| Compound | Symmetry | System | Method | Remark | Result |
|---|---|---|---|---|---|
| amorphous In-Ga-Zn-O (In:Ga:Zn = 2:1:2) | - | In atom (neighbours O at 2.09, 2.12, 2.13, 2.18, 2.18 and 2.26 Å; nearest metal Ga at 2.89 Å; 6.94 Å from the defect) at an O vacancy holding one H (charge 0; as H on metal; the missing O was bonded to 2 In and 2 Zn; nearest metals Zn at 1.9 Å, In at 2.1 Å, In at 2.3 Å, Zn at 2.4 Å and Ga at 2.7 Å) | HSE06 on r²SCAN geometries | a learned potential made the glass; it may ionize in a larger cell; this form is never the stable one in HSE06 | s-orbital spin population in the atom's PAW sphere 0.002 electrons; p-orbital spin population in the atom's PAW sphere 0.000 electrons; net spin of d character in the atom's projector augmented-wave sphere 0.000 electrons |
| Σ21 (111) twist grain boundary in diamond-cubic Si | - | - | DFT-r2SCAN | from thin grains and few k-points, so it can be tenths of an eV off | highest occupied state energy referenced to the bulk valence-band maximum 0.01 eV; lowest unoccupied state relative to the bulk CB minimum 0.21 eV |
| gas-phase reaction [NbBr5]2 → 2 NbBr5 | - | - | a collision-limit estimate on r²SCAN-D4//PBE0-D3(BJ) | not checked against measurements; at the collision or kT/h limit | log10 k$_∞$ (s⁻¹), upper bound, 200 °C 13.0 |
| zinc-blende BN | - | Cu interstitial, charge state -1 | DFT-HSE06 | from a small supercell, whose images affect the defect strongly | interatomic distance r(Cu–N) to the 4th closest N atom 1.94 Å; k$_{stretch}$(Cu–N) for the 4th nearest N 7.6 eV/Å² |
| gaseous InH2(SiMe3) | - | name: dihydrido(trimethylsilyl)indium | ωB97M-V//ωB97X-D3(BJ) | not checked against measurements | vertical ionization energy 8.60 eV; IE_ad (cation made up of loosely associated fragments) 6.69 eV; VEA 0.41 eV; adiabatic electron affinity (AEA) 0.67 eV; negative-ion vertical detachment energy 1.21 eV |
| Cu | Fm-3m | Ru on Cu's site at the intrinsic stacking fault on (111) | RPBE on r²SCAN geometries | not checked against measurements | segregation energy at the site closest to the fault plane (negative = bound) 0.037 eV; segregation energy at the lowest-energy site near the fault (negative = bound) -0.009 eV |
| amorphous In-Ga-Zn-O (In:Ga:Zn = 4:1:1) | - | In atom (bonded to 5 O; to 4 O without the defect; 3.89 Å from the defect) at an O vacancy holding one H (charge -1; as H on metal; the missing O was bonded to 4 In; nearest metals In at 1.8 Å, In at 2.0 Å, In at 2.6 Å, In at 2.8 Å and In at 3.4 Å) | LAK on r²SCAN geometries | such values missed their lab check, which had only other elements; a learned potential made the glass; it may ionize in a larger cell; metals trap two of the electrons, and in HSE06 such forms are almost never as stable as charge +1; the sign means little, as η is near 1 | C_Q (e²qQ/h) of ¹¹⁵In 171 MHz |
| Ag | #225 | N interstitial | PBEsol + defect scattering theory | - | residual resistivity per atomic percent in the dilute limit 9.72 μΩ cm per at.% |
| oxygen vacancy near the a-HfO$_2$/a-InGaZn$_4$O$_7$ interface | - | site with 1 In and 3 Zn neighbors in amorphous InGaZn$_4$O$_7$, 5.5 Å away from interface 1, electron chemical potential at the a-InGaZn$_4$O$_7$ VBM, with respect to O$_2$ molecules | HISS | one site in one model; not converged with the cell's size; not checked against measurements | defect formation energy in charge state +1 1.33 eV |
| Σ83 (735)[11-2] symmetric tilt grain boundary in CsCl-type IrAl | - | - | RPBE | not checked against measurements | γ$_{GB}$ 1.298 J/m2 |
| amorphous phase of InGaZnO$_4$ (270 K/ps quench) | - | Ga atom (neighbours O at 1.85, 1.87 and 1.93 Å; H at 1.57 Å; nearest metal Zn at 3.00 Å; 1.57 Å from the defect) at an O vacancy holding one H (charge -1; as H on metal; the missing O was bonded to 2 In, 1 Ga and 1 Zn; nearest metals In at 1.9 Å, Ga at 1.9 Å, Zn at 2.0 Å, In at 2.7 Å and Ga at 3.6 Å) | LAK on r²SCAN geometries | such values missed their lab check; a learned potential made the glass; it may ionize in a larger cell; metals trap two of the electrons, and in HSE06 such forms are almost never as stable as charge +1 | C_Q (e²qQ/h) of ⁷¹Ga 21.7 MHz; electric-field-gradient (EFG) asymmetry η 0.85 |
| the gas-phase reaction AlMe2(OEt) → AlMe2(OH) + C2H4 | - | - | PBE0-D3(BJ) | not checked against measurements | H$_{TS}$ − H$_{reactants}$ at 298 K, single step 264.3 kJ mol⁻¹; entropy of activation at 298 K and 1 bar (one step) 3 J/(mol K) |